First-principles data

Formula  Space group  System  Theory  Remark  Result  measured
(1 1 0)-oriented pyrite-type MgTe2 surface  -  7.4 Å film  r2SCAN  -  surface energy 0.5 J m-2  -
Nb2C  P-3m1  substitutional zirconium on the niobium site (ZrNb), 1 in 18  HSE06  -  electronic density of states near the Fermi level (within about 0.4 eV) 0.316 states/eV per atom  -
AcZnPO  P4/nmm  -  PBEsol+U  -  hole conductivity effective mass (directional harmonic mean) 0.395 m_0  -
Ca2PtPd3Ga4  C222  substitutional zinc on the gallium site (ZnGa) (site 2 of 3), 1 in 12  optB88-vdW  doubtful: it includes the strain energy of another functional's geometry  substitutional energy 0.2 eV  -
TaWCo4  P63mc  (10-10) surface, 4.0 Å film  EAM (force field)  -  surface energy 2.5 J m-2  -
GdP  -  (001) slab, about 8 Å thick, with Y for the outermost Gd  HSE06  -  largest on-site spin moment 6.882 Bohr magnetons  -
GeSb2Te4  R3m  sheet, 2 layers  r2SCAN  doubtful  ionisation energy 5.2 eV  -
Hg2OCl  P-1  substitutional indium on the mercury site (InHg) (2-fold site), 1 in 16  PBEsol  -  substitutional energy -0.7 eV  -
PuRu3C  Pm-3m  substitutional hafnium on the plutonium site (HfPu), 14.3% Hf  PBEsol  -  unit-cell parameter a 4.098 angstrom; mean dopant-site bond length (CN = 12) 2.856 angstrom; volume change per atom -0.665 %  -
(1 0 0)-oriented CoNi2Zn surface  I4/mmm  7.1 Å film  PBEsol  -  magnetic moment per atom 0.6 Bohr magnetons per atom  -
Ga2Sc3AlN4P2  Cm  -  r2SCAN  -  average distance between each Al atom and its closest neighbour 1.843 angstrom; average distance between each Sc atom and its closest neighbour 2.097 angstrom  -
Si2N2O  Cmc21  Cu substituting for Si, 1 in 16  LDA  -  total spin moment m_s of the cell 2.999 Bohr magnetons; largest on-site spin moment 0.875 Bohr magnetons  -
Ca4GeTe4S  I4  -  TPSS  -  formation energy -1.5 eV per atom  -
(1 0 0)-oriented Rb2NiCl5 surface  I4mm  14.1 Å film  r2SCAN  -  surface energy 0.2 J m-2  -
Cs2ZnPo2  C2/c  -  PBEsol  -  unit-cell parameter a 10.73 angstrom; unit cell dimension b 15.37 angstrom; lattice parameter c 7.296 angstrom  -
ZrPt2Ag  I4/mmm  -  r2SCAN-L  -  electronic density of states near the Fermi level (within about 0.4 eV) 0.367 states/eV per atom  -
K2NaRhH6  P-3m1  substitutional barium on the potassium site (BaK), 1 in 12  HSE06  -  calculated widest gap in the density of states around E_F 4.040 eV; calculated occupied-unoccupied gap 0.000 eV  -
Sc2AsTe  P63/mmc  (11-20) surface, 5.9 Å film  r2SCAN  -  vacuum work function 3.8 eV  -
SrCa5S6  C2/m  substitutional bismuth on the sulfur site (BiS) (site 1 of 2), 1 in 18  r2SCAN  -  total spin moment m_s of the cell 1 Bohr magnetons; largest on-site spin moment 0.431 Bohr magnetons  -
(1 1 0)-oriented InSb-IV surface  Cmcm  4.3 Å film  PBEsol  doubtful: the cells may differ in a second way, such as a distortion that only some of them made, so their differences needn't come from the stated change  vacuum work function 4.7 eV  InSb (F-43m): work function = 4.75 eV (single crystal, (110) face, n-type)
Y3Pd12In  P4/mmm  neutral palladium antisite on the yttrium site (PdY) (site 1 of 2), 32-atom cell, from the pure elements  PBEsol  -  defect formation enthalpy ΔH_f 3.6 eV  -
Ti2Mo2Rh  I4/mmm  Hf substituting for Mo, 1 in 10  PBEsol  -  substitutional energy 0.7 eV  -
(1 0 0)-oriented trirutile Ta2VO6 surface  -  4.8 Å film  PBEsol+DMFT  not the ground state  largest paramagnetic-state d-shell local moment at long times 2.868 Bohr magnetons; maximum equal-time d-shell moment 2.965 Bohr magnetons  -
Li2O  Pnma  Cr substituting for Li (3-fold site), 1 in 32  LDA+U  -  total spin moment m_s of the cell 5 Bohr magnetons; largest on-site spin moment 4.066 Bohr magnetons  -